| Formula | Symmetry | Functional | E_f [eV atom⁻¹] |
|---|---|---|---|
| monoclinic Bi7Cu16SeO32 | #5 | r²SCAN+U | -0.9 |
| tetragonal Zn2OSe | #122 | r²SCAN | -1.1 |
| cubic Sc2SiSe4 | #227 | r²SCAN+rVV10 | -1.3 |
| cubic W15Mo16Rh | #216 | r²SCAN | 0.0 |
| DyIrIn | P-62m | r²SCAN | -0.8 |
| NaSnO(AsO4) | C2/c | HSE | -1.6 |
| rhombohedral Ca2RhZn6 | #166 | r²SCAN | -0.3 |
| cubic In2Sn2O7 | #227 | HSE | -1.5 |
| rhombohedral Li3TeSe3Cl | #160 | r²SCAN+rVV10 | -1.0 |
| monoclinic Na2Pb(C2O4)2 | #15 | r²SCAN | -1.5 |
| LiSiBO4 | I-4 | r²SCAN+rVV10 | -2.8 |
| PbS3 | P21/m | r²SCAN | -0.2 |
| Ca16Al24Cr3SbO64 | I-4 | r²SCAN | -3.1 |
| tetragonal MgHgS2 | #122 | r²SCAN+rVV10 | -0.9 |
| monoclinic Hg8Cd3WTe8S4 | #8 | r²SCAN+rVV10 | -0.2 |
| orthorhombic Ba8Zn15SnO24 | #42 | r²SCANh | -2.0 |
| CuIn12V3O28 | P1 | r²SCAN | -1.8 |
| Zr6Cu16Al7 | Fm-3m | r²SCAN | -0.4 |
| tetragonal Zr4FePt | #97 | r²SCAN | -0.4 |
| pyrochlore gadolinium hafnate | - | HSE | -3.6 |
| Hf2PSe2 | R-3m | optB86b-vdW | -1.3 |
| monoclinic CsBaVSe4 | #11 | r²SCAN+rVV10 | -1.5 |
| beta-strontium imide | - | r²SCAN | -0.8 |
| Li7VAs4 | P42/nmc | r²SCAN | -0.8 |
| triclinic CrIrSb4C6O6F26 | #1 | r²SCAN+rVV10 | -2.0 |
| Lu4InN3 | P63/mmc | r²SCAN | -1.7 |
| tetragonal CaCd11Zn4S16 | #121 | r²SCANh | -1.0 |
| IrIn3 | Pnma | r²SCAN | -0.3 |
| C6H9AsO6 | R3c | r²SCAN+rVV10 | -0.7 |
| orthorhombic Dy2AsSe | #59 | r²SCAN+rVV10 | -2.0 |
| La3Au3Bi4 | I-43d | HSEsol | -1.0 |
| rhombohedral Ru4Rh5 | #166 | r²SCAN | 0.0 |